DFT results

r2SCAN gives Au6AlSe2 (P21/m) (remark: on (001)) a r2SCAN-calculated potential of zero charge (PZC) of 1.52 V and a double-layer capacitance (r2SCAN) of 14.1 μF/cm².